* amorphous InGaZnO4 (cooled at 3 K/ps), O atom (bonded to 1 In, 1 Ga and 1 Zn; 2.64 Å from the defect) at interstitial H (charge -1; as a hydroxyl; nearest metals Zn at 2.5 Å, In at 2.5 Å, Zn at 2.5 Å, In at 2.6 Å and Zn at 2.6 Å): HSE06 on r2SCAN geometries (remark: such values missed their lab check; a learned potential made the glass; it may ionize in a larger cell; metals trap two of the electrons, and in HSE06 such forms are almost never as stable as charge +1; includes a lasting rearrangement of the glass) C_Q(¹⁷O) 5.25 MHz